Simulation summary

r²SCAN+rVV10 on rescaled r²SCAN geometries run on HfN [Fm-3m], I trapped at a vacancy of N (remark: not checked against measurements; the lowest interstitial has a host atom off its site, which may take a high barrier to reach; the small cell strains the interstitial, raising its energy; the small cell strains the trapped impurity, raising its energy) finished: base-10 logarithm of the number of vacancies per host atom needed to bind half of the iodine atoms at 100 °C = -77.9, base-10 logarithm of the number of vacancies per host atom needed to bind half of the iodine atoms at 400 °C = -42.7, base-10 logarithm of the number of vacancies per host atom needed to bind half of the iodine atoms at 800 °C = -26.4